DFT results

r2SCAN meta-GGA gives MnRuRhGe (F-43m) an elastic stiffness constant C11 of 339 GPa, an elastic stiffness constant C12 of 161 GPa and an elastic stiffness constant C44 of 115 GPa.

r²SCAN+rVV10 predicts that In2SiTe6 (C2/c) has an electron effective mass me* at 4° from a of 0.29 m_e, an electron mass parallel to the b-axis of 1.1 m_e and an electron effective mass at 4° from the normal to the ab plane of 2.2 m_e.